CsLiCuAgBr4 (space group C2) by rSCAN (remark: doubtful: it includes the strain energy of another functional's geometry) → CsLiCu₂Br₄–CsLiAg₂Br₄ mixing energy (I222 endmembers as reference) 1.739 meV atom⁻¹